Formula	Space group	Method	Remark	B/G	Longitudinal sound velocity v$_{L}$ [km s⁻¹]	Transverse sound velocity [km s⁻¹]	Mean sound velocity v$_{m}$ [km s⁻¹]	Debye temperature (Θ$_{D}$) [K]	Minimum phonon thermal conductivity [W m⁻¹ K⁻¹]
La2InN	Cmcm	r2SCAN	metallic, and in good metals electrons carry most of the heat	2.19	4.05	2.16	2.41	247	0.55
dorallcharite (TlFe$_{3}$(SO$_{4}$)$_{2}$(OH)$_{6}$)	-	r2SCAN+U	-	1.41	4.93	2.98	3.29	445	1.3